Calculated properties

Formula	Case	Functional	Remark	Result
bare W(110)	reaction Hf(NMe2)4 → Hf(NMe2)3* + NMe2* (Hf(NMe2)4 = tetrakis(dimethylamido)hafnium) at a full inhibitor layer of butyl(dimethylamino)dimethylsilane (bound by SiMe2(nBu)(NMe2) → SiC8H20N* + ½ H2; 2.0 per nm²), less one molecule per cell,, 1.48 nm² cell	rev-vdW-DF2//r2SCAN+rVV10	not checked against measurements; from a constrained structure, not a true saddle; the top may be a constrained point on the way into the layer	energy of the transition state with respect to the separated reactants -0.16 eV; TS energy on the inhibited surface relative to that on the uninhibited surface, each at its best site 2.84 eV
gas-phase ion-pair formation e⁻ + MeCp → C5H4⁻ (SMILES [C]1C=CC=C1) + CH3⁺ + e⁻	parent molecule: methylcyclopentadienyl radical	CCSD(T)//ωB97X-D3(BJ)	not checked against measurements	thermochemical threshold E_th(0 K) 12.53 eV
GeCl₄ adsorbed on the α-cristobalite SiO₂ (101) surface (4.9 single silanols nm⁻²)	coverage 0.61 per nm², intact	r2SCAN+rVV10	-	smallest interatomic distance between non-bonded adsorbate Cl and surface O atoms 3.16 Å; maximum adsorption-induced Ge–Cl bond length change 0.003 Å
β-Si₃N₄(0001) functionalized with NH₂ at 6.0/nm² and NH at 6.0/nm²	band of the antisymmetric N-H stretch of NH2 bonded to Si (one mode per cell) at the reacting site before the step N-MoF5* + NH3 → N-MoF4(NH2)* + HF (earlier: MoF6 binds at N-H and loses F as HF; one surface proton had also moved), 1.5 nm² cell	rev-vdW-DF2	such values missed their lab check in r2SCAN+rVV10	harmonic vibrational wavenumber ν̃ 3485 cm^-1
gaseous Ni(acac)2⁺	doublet, cation of: bis(acetylacetonato)nickel	B2GP-PLYP-D3(BJ)//ωB97X-D3(BJ)	a ground state's spin is unsure	electronic energy difference E(quartet) − E(doublet) -0.14 eV
surface reaction CH₃NC(CH₃)O(ads) + O(ads) → CH₃C(O)NCH₂(ads) + OH(ads) on Ru(0001)	-	harmonic transition-state theory on r2SCAN+rVV10//rev-vdW-DF2	the same calculation in rev-vdW-DF2 missed its lab check on barriers	common logarithm of the rate constant of the forward reaction in s⁻¹ per site, at 200 °C and unit coverages -1.9; common logarithm of the rate constant of the forward reaction in s⁻¹ per site, at 300 °C and unit coverages 0.6; common logarithm of the rate constant of the forward reaction in s⁻¹ per site, at 400 °C and unit coverages 2.4; log10 of the backward rate constant in site⁻¹ s⁻¹ at 300 °C and unit coverages 4.3
Zn/W co-substituted Pca2₁ ZrO₂ (Zn on 3.12% of cation sites, W on 3.12% of cation sites)	stress-free, one quasi-random Zr30ZnWO64 cell, single domain, axis 1 the long one and 3 along the polarization as counted from fluorite	r²SCAN	not checked against measurements	piezoelectric charge constant d33 -2.1 pm/V; piezoelectric charge constant d31 -7.8 pm/V; piezoelectric charge constant d32 -3.1 pm/V; piezoelectric charge constant d15 -5.4 pm/V; piezoelectric charge constant d24 8.4 pm/V; d33,f (clamped film, along c) -4.87 pm/V
amorphous indium gallium oxide with an atomic In:Ga ratio of 2:1	In atom (bonded to 6 O; 3.76 Å from the defect) at interstitial H (charge -1; as H on metal; nearest metals In at 1.8 Å, In at 2.2 Å, Ga at 2.3 Å, In at 2.6 Å and Ga at 3.5 Å)	HSE06 on r2SCAN geometries	such values missed their lab check, which had only other elements; a learned potential made the glass; usually not the lowest form at this charge	C_Q(¹¹⁵In) 294 MHz
CCHCHCHC(ads) → CHCHC(ads) + CHC(ads) on Al₃Ti(110) with Al termination	-	harmonic transition-state theory on r2SCAN+rVV10//rev-vdW-DF2	the same calculation in rev-vdW-DF2 missed its lab check on barriers	log10(k_1/s⁻¹), forward step, T = 200 °C 0.0; log10(k_1/s⁻¹), forward step, T = 300 °C 2.3; log10(k_1/s⁻¹), forward step, T = 400 °C 3.9; log10 of the backward rate constant in site⁻¹ s⁻¹ at 300 °C and unit coverages 4.9
α-PbO₂-type TiO₂ co-doped with 2 Ga on Ti sites and 2 Cl on O sites in 8 formula units	lowest arrangement found, stress-free	r2SCAN+rVV10	this method missed its lab check; the α-PbO2-type cell is partly reconstructed; these methods wrongly put other TiO2 phases below rutile; the α-PbO2-type cell's phonons weren't tested	total energy with respect to the rutile phase 16.9 meV per formula unit
rock-salt MgO	Mg-site vanadium, neutral, 3 unpaired electrons	HSE06 (partly with r2SCAN force constants) + T-matrix and Boltzmann transport	the same calculation in r2SCAN missed its lab check; leaves out scattering by the defect's spin or reorientation	k_L (300 K, defect conc. 1e17 cm⁻³) 54.9 W m⁻¹ K⁻¹; κ_ph (T = 300 K, n_def = 1 × 10¹⁸ cm⁻³) 54.8 W m⁻¹ K⁻¹; lattice thermal conductivity at 300 K for a defect concentration of 1 × 10¹⁹ cm⁻³ 54.2 W m⁻¹ K⁻¹; k_ph (300 K, defect conc. 1e20 cm⁻³) 49.8 W m⁻¹ K⁻¹; lattice part of the thermal conductivity at 300 K with 1 × 10²¹ defects per cm³ 33.5 W m⁻¹ K⁻¹
InAs (F-43m) with a substitutional tin concentration of 1.1×10²¹ cm⁻³ (6.25% of the indium sublattice)	periodic array of neutral dopants, at the undoped r2SCAN+rVV10 lattice, no spin-orbit coupling	HSE06 on r2SCAN geometries	this method missed its lab check; the sampled k-points may miss some valleys	upward shift of the absorption onset energy (pristine host, same electron density, uniform neutralising background) 1.578 eV; optical effective mass of the undoped host with the same number of electrons added in a jellium background 0.248 m_0; intraband plasma frequency of the pure host at equal electron doping with a homogeneous neutralizing background 2.49 eV
amorphous In2O3	O atom (bonded to 4 In; 3.95 Å from the defect) at interstitial H (charge -1; as H on metal; nearest metals In at 1.9 Å, In at 2.0 Å, In at 2.8 Å, In at 2.8 Å and In at 3.3 Å)	r²SCAN	not checked against measurements; a learned potential made the glass; usually not the lowest form at this charge; without the cell's charged background, about 0.2 eV higher per unit of positive charge; with the core hole its sign may differ	initial-state ΔBE(O 1s) vs. the O mean in the defect-free film -0.20 eV; O 1s binding energy shift without final-state effects, relative to the same atom in the absence of the defect -0.06 eV
amorphous HfO₂ with 6.7×10¹⁴ OH/cm²	tetrakis(dimethylamido)hafnium adsorbed on a full inhibitor layer of bis(dimethylamino)dimethylsilane (bound by SiMe2(NMe2)2 + H* → SiC4H12N* + C2H7N; 1.7 per nm²), 1.19 nm² cell	r2SCAN+rVV10	not checked against measurements; one patch of a glass that a learned potential made	adsorption energy for molecular (undissociated) adsorption, negative if favorable -0.91 eV
gas-phase dissociative electron attachment e⁻ + Ta(NtBu)(NEt2)2 → Ta(NtBu)(NEt2)⁻ + NEt2	-	B2GP-PLYP-D3(BJ)//ωB97X-D3(BJ)	not checked against measurements	thermochemical threshold E_th(0 K) 3.50 eV
Ti-doped monoclinic HfO₂ (P21/c) with 6.25% of cation sites substituted	clamped to the polar phase's (001) plane at +3% biaxial strain, in its own lowest orientation, one quasi-random Hf30Ti2O64 cell	r2SCAN+rVV10	not checked against measurements	smallest pseudocubic lattice constant 5.058 Å; second-longest pseudocubic lattice parameter 5.148 Å; longest edge of the pseudocubic cell 5.379 Å